DFT results

PET-OMAD-S (machine-learned potential) run on BeMg3Hg3S7 (space group R3m) finished: volume per atom = 22.4 Å^3/atom
r2SCAN meta-GGA run on HfSn2SiO8 (space group No. 47), +1% equibiaxial strain in (001) finished: volume per atom = 11.4 Å^3/atom
PBE+U run on LiCoV3O8 (space group C2/m) finished: volume per atom = 11.8 Å^3/atom
DFT-LDA run on ZrGe2SiO8 (space group C2/m) finished: volume per atom = 9.5 Å^3/atom